Crystal; Symmetry; Method; Result
CaGaGe; Pnma, #62; DFT (r2SCAN); "reflectance (450 nm) 54 %; reflectance (550 nm) 51 %; reflectance (633 nm) 51 %; reflectance (650 nm) 50 %"
CaMgCu; P-62m, #189; DFT (r2SCAN); "absorption of a small sphere in water (400 to 700 nm) 33 μm²/μm³; absorption of a small sphere in water (700 to 1350 nm) 2.9 μm²/μm³"
GdMn2Ge2; I4/mmm, #139; DFT (r2SCAN); "wavelength (dip in reflectance) 400 nm; reflectance (dip in reflectance) 44 %"
Si2As2O7; P-1, #2; r²SCAN+SOC; r2SCAN gap with the coupling 5.08 eV